{"formula": "Au2Ra", "sg": "P6/mmm, hexagonal", "xc": "DFT-r2SCAN", "ρ_calc [g/cc]": 11.42, "E_coh [eV per atom]": 3.52, "density of states at the Fermi level [per eV per atom]": 0.274}
{"formula": "α-MgLiP", "xc": "DFT-r2SCAN", "ρ_calc [g/cc]": 1.91, "energy above the lowest-energy combination of other phases [meV per atom]": 371}